monoclinic Y5Fe2 (C2/c) | r²SCAN | density of states at the Fermi level 1.11 per eV per atom